{"compound": "2H-aluminum nitride", "system": "Hf–Ti complex (Hf_{Al}–Ti_{Al}), charge +1, spin 1/2, about Cs symmetry, nucleus: N with 2 Al at 1.88 Å, 1 Hf at 2.01 Å and 1 Ti at 2.08 Å, 2.08 Å from the atom with the most spin", "method": "HSE06", "principal ¹⁴N hyperfine value (smallest in size) [MHz]": -0.20, "principal ¹⁴N hyperfine value (middle in size) [MHz]": -4.80, "principal ¹⁴N hyperfine value (largest in size) [MHz]": -4.96, "core-polarization part of the isotropic ¹⁴N hyperfine coupling [MHz]": -0.41}
{"compound": "hexagonal gallium(III) nitride", "system": "As–Zn complex (As_{N}–Zn_{Ga}), charge 0, spin 1/2, about Cs symmetry, nucleus: N with 3 Ga at 1.92 to 1.93 Å and 1 Zn at 1.96 Å, 3.25 Å from the atom with the most spin, mean of 2 alike", "method": "HSE06", "principal ¹⁴N hyperfine value (smallest in size) [MHz]": 3.84, "principal ¹⁴N hyperfine value (middle in size) [MHz]": 3.89, "principal ¹⁴N hyperfine value (largest in size) [MHz]": 15.4, "core-polarization part of the isotropic ¹⁴N hyperfine coupling [MHz]": -3.79}